First-principles data

* baddeleyite-type hafnium oxide, Lu-for-Hf substitution, net spin moment: 1 μB for charge 0, 0 μB for charge -1: HISS (remark: the same atoms are lower as another defect; the host also self-traps holes; such values missed their lab check) vertical excitation energy from the VBM to the defect level, initial charge state 0 2.45 eV